Calculated properties

Stillinger-Weber (force field) run on tetragonal Zn2SSe (No. 115), +2.4% strain along [001], no Poisson relaxation finished: E_strain = 4.821 meV/atom, axial stress under uniaxial loading (tensile positive) = 2.962 GPa
PET-MAD-S 1.6 (machine-learned potential) run on wurtzite CdS (P63mc), +1% uniaxial strain along [11-20] finished: E_strain = 0.303 meV/atom, axial stress under uniaxial loading (tensile positive) = 0.414 GPa
MACE-MPA-0+D3(BJ) (machine-learned potential) run on tetragonal MgSn5O6 (No. 99), under biaxial strain of +2.4% in the (001) plane finished: E_strain = 7.932 meV/atom, mean biaxial stress (tension positive) = 2.732 GPa
PET-MAD-S 1.6 (machine-learned potential) run on trigonal Ga2NP (No. 156), -1.2% [0001] uniaxial strain finished: E_strain = 1.478 meV/atom, axial stress under uniaxial loading (tensile positive) = -2.650 GPa
PET-MAD-S 1.6 (machine-learned potential) run on wurtzite AlN, +1% biaxial strain parallel to (0001), zero out-of-plane strain finished: E_strain = 3.139 meV/atom, mean biaxial stress (tension positive) = 4.724 GPa
PET-OMat-S (machine-learned potential) run on orthorhombic GeSi4C4Sn (No. 44), under biaxial strain of +3% in the (001) plane finished: E_strain = 16.38 meV/atom, mean biaxial stress (tension positive) = 6.530 GPa
MACE-MPA-0 (machine-learned potential) run on wurtzite AlSb, under biaxial strain of +1.2% in the (11-20) plane finished: E_strain = 2.416 meV/atom, mean biaxial stress (tension positive) = 1.069 GPa
PET-OMat-S (machine-learned potential) run on orthorhombic Hf3NbO8 (No. 38), -2% [010] uniaxial strain finished: E_strain = 3.149 meV/atom, axial stress under uniaxial loading (tensile positive) = -4.531 GPa
PET-MAD-S 1.6 (machine-learned potential) run on B2AlP2As (P3m1), -1.2% uniaxial strain along [0001] finished: E_strain = 2.005 meV/atom, axial stress under uniaxial loading (tensile positive) = -3.541 GPa
PET-MAD-S 1.6 (machine-learned potential) run on trigonal Ga2AlN2P (No. 156), +1.5% biaxial strain parallel to (0001), zero out-of-plane strain finished: E_strain = 6.058 meV/atom, mean biaxial stress (tension positive) = 4.566 GPa
PET-OMat-S+D3(BJ) (machine-learned potential) run on tetragonal Ba2ZrTiO6 (No. 123), -1.5% [001] uniaxial strain finished: E_strain = 2.661 meV/atom, axial stress under uniaxial loading (tensile positive) = -4.169 GPa
PET-OMat-S (machine-learned potential) run on orthorhombic Li2FeO3 (No. 36), under biaxial strain of -2% in the (100) plane (remark: doubtful) finished: E_strain = 3.148 meV/atom, mean biaxial stress (tension positive) = -1.890 GPa
PBE+D3(BJ) run on trigonal WCrS2Se2 (No. 156), under biaxial strain of -2% in the (0001) plane finished: E_strain = 12.14 meV/atom, mean biaxial stress (tension positive) = -5.455 GPa
CHGNet 0.3.0 (machine-learned potential) run on orthorhombic Co2Al13Cd (No. 38), under biaxial strain of -0.5% in the (001) plane (remark: doubtful: it relaxed to a cell whose proportions differ from the given one's by over 8%) finished: E_strain = 0.225 meV/atom, mean biaxial stress (tension positive) = -0.403 GPa
DFT (PBE) run on monoclinic Ge3Si (No. 12), under biaxial strain of -1% in the (001) plane finished: E_strain = 2.106 meV/atom, mean biaxial stress (tension positive) = -1.457 GPa
PET-OMat-S (machine-learned potential) run on orthorhombic Pb3HfNb2O9 (No. 65), under biaxial strain of +0.5% in the (001) plane finished: E_strain = 0.743 meV/atom, mean biaxial stress (tension positive) = 1.656 GPa